DFT results

Formula & Case & Method & Remark & Core-level O 1s binding-energy shift (relative to its element's mean in the defect-free film) [eV] \\
\hline
amorphous InGaZnO$_4$ quenched at 270 K/ps & O atom (neighbours Zn at 1.87 Å (which has 3 O), Ga at 1.94 Å (5 O), In at 2.18 Å (6 O), Ga at 2.20 Å (5 O); 2.79 Å from the defect) at an O vacancy (charge +2; the missing O was bonded to 1 Ga and 2 Zn; nearest metals Zn at 2.2 Å, Zn at 2.4 Å, Ga at 2.5 Å, Ga at 2.7 Å and Ga at 2.7 Å) & r2SCAN ΔSCF & not checked against measurements; a learned potential made the glass; includes a lasting rearrangement of the glass; without the cell's charged background, about 0.2 eV higher per unit of positive charge & 0.49 \\